Rb2KOCl in #63 / PBEsol / hole effective mass (harmonic mean over directions): 3.652 m_e / Voigt–Reuss–Hill shear modulus: 9.01 GPa / isotropic Young's modulus in the Voigt–Reuss–Hill (VRH) scheme: 23.33 GPa / Voigt-Reuss-Hill Poisson ratio ν_VRH: 0.295 / longitudinal wave speed cL in a polycrystal: 3.181 km s⁻¹ / polycrystalline transverse sound velocity: 1.716 km s⁻¹
InAl2P2As in #186 / MGGAC / hole effective mass (harmonic mean over directions): 0.381 m_e
Rb2Be8AsP5 in P2/m / PBEsol / hole effective mass (harmonic mean over directions): 0.373 m_e / mixing enthalpy with respect to R-3m RbBe4P3 and R-3m RbBe4As3: 2.982 meV atom⁻¹
Y4Ag4Se3STe4 in Pm / PBEsol / hole effective mass (harmonic mean over directions): 0.728 m_e / Voigt–Reuss–Hill shear modulus: 15.47 GPa / isotropic Young's modulus in the Voigt–Reuss–Hill (VRH) scheme: 42.81 GPa / highest zone-center phonon frequency of the computed cell: 265.4 1/cm / mixing enthalpy with respect to R-3m YAgSeTe and R-3m YAgSTe: 3.533 meV atom⁻¹ / Voigt-Reuss-Hill Poisson ratio ν_VRH: 0.383
tetragonal bismuth oxychloride in #129, sheet, 1-layer / rSCAN / hole effective mass (harmonic mean over directions): 0.778 m_e
Nb2Mo2O11 in R-3m, sheet, 2 layers / mTASK (remark: doubtful) / hole effective mass (harmonic mean over directions): 1.561 m_e
YZnPO in #12 / r2SCAN / hole effective mass (harmonic mean over directions): 0.363 m_e
BaMgO2 in P4/nmm / HISS (remark: doubtful) / hole effective mass (harmonic mean over directions): 1.339 m_e
ordered Cd0.5Hg0.5Te in #14, sheet, 3-layer / GAM / hole effective mass (harmonic mean over directions): 0.289 m_e
CaHfIrGa intermetallic in #216 / r2SCAN+SOC / hole effective mass (harmonic mean over directions): 0.511 m_e
SnSSe in #12, sheet, 2-layer / r2SCAN+D3(BJ) / hole effective mass (harmonic mean over directions): 0.376 m_e
CsNaTlBi intermetallic in #160 / PBEsol (remark: doubtful: the gap is so narrow that the bands may be inverted) / hole effective mass (harmonic mean over directions): 0.322 m_e
lithium metathiogermanate (Li2GeS3) in #44 / HSE06 / hole effective mass (harmonic mean over directions): 1.029 m_e
Na2LiPSe4 in #82 / PBEsol+D3(BJ) / hole effective mass (harmonic mean over directions): 0.943 m_e
magnesium manganese selenide Mg2MnSe3 in #44 / r2SCAN (remark: not the ground state; doubtful) / hole effective mass (harmonic mean over directions): 0.543 m_e
sodium copper silver arsenide Na10CuAgAs4 in #10 / r2SCAN / hole effective mass (harmonic mean over directions): 0.583 m_e / 50th-percentile optical transition energy: 3.556 eV / mixing enthalpy with respect to R-3m Na5AgAs2 and R-3m Na5CuAs2: 1.733 meV atom⁻¹
Sn2HgO2Cl2 in #12 / r2SCAN / hole effective mass (harmonic mean over directions): 1.217 m_e / Voigt–Reuss–Hill shear modulus: 9.04 GPa / isotropic Young's modulus in the Voigt–Reuss–Hill (VRH) scheme: 23.85 GPa / Voigt-Reuss-Hill Poisson ratio ν_VRH: 0.319 / longitudinal wave speed cL in a polycrystal: 2.431 km s⁻¹ / polycrystalline transverse sound velocity: 1.254 km s⁻¹
Th2S2SeH2 in #166, sheet, 2-layer / rVV10 (remark: doubtful) / hole effective mass (harmonic mean over directions): 1.020 m_e
K2HfH6 in P-62m / PBEsol / hole effective mass (harmonic mean over directions): 2.520 m_e / Voigt–Reuss–Hill shear modulus: 25.08 GPa / isotropic Young's modulus in the Voigt–Reuss–Hill (VRH) scheme: 62.20 GPa / elastic constant C11: 70.54 GPa / elastic constant C12: 24.20 GPa / elastic constant C13: 12.76 GPa
cesium gallium oxide CsGaO2 in #12 / LDA / hole effective mass (harmonic mean over directions): 0.766 m_e
silver chromium thiophosphate (AgCrP2S6) in #13 / r2SCAN (remark: not the ground state; doubtful) / hole effective mass (harmonic mean over directions): 2.016 m_e
Sn2Ge2S3Se5 in #6 / MVS (remark: doubtful) / hole effective mass (harmonic mean over directions): 0.522 m_e
ZnCd5Se3S3 in #6 / r2SCAN / hole effective mass (harmonic mean over directions): 0.314 m_e
Cd2Al8As7PS2 in #6 / r2SCAN / hole effective mass (harmonic mean over directions): 0.333 m_e / 50th-percentile optical transition energy: 5.050 eV / mixing enthalpy with respect to R3m CdAl4P4S and R3m CdAl4As4S: 1.485 meV atom⁻¹
Ag2Al2SSe3 in C2 / mBJ (remark: doubtful) / hole effective mass (harmonic mean over directions): 1.311 m_e
ZnCd4SeSTe3 in #8 / PBEsol (remark: doubtful: the gap is so narrow that the bands may be inverted) / hole effective mass (harmonic mean over directions): 0.411 m_e
aluminum hafnium niobium oxide AlHfNbO6 in #102 / rMS-RPBEl / hole effective mass (harmonic mean over directions): 1.954 m_e
strontium copper oxide SrCuO4 in #2 / PBEsol (remark: doubtful: it relaxed to a cell whose proportions differ from the given one's by over 8%) / hole effective mass (harmonic mean over directions): 3.004 m_e
wurtz-stannite Ag2CdSnS4 / r2SCAN / hole effective mass (harmonic mean over directions): 0.400 m_e
Hf3TiS5Se3 in #8, sheet, 1-layer / rVV10 / hole effective mass (harmonic mean over directions): 0.356 m_e
FrNa2SbS4 in #121 / TASK / hole effective mass (harmonic mean over directions): 1.745 m_e
TeSe2 in #5 / rVV10 (remark: doubtful: it relaxed to a cell whose proportions differ from the given one's by over 8%) / hole effective mass (harmonic mean over directions): 0.168 m_e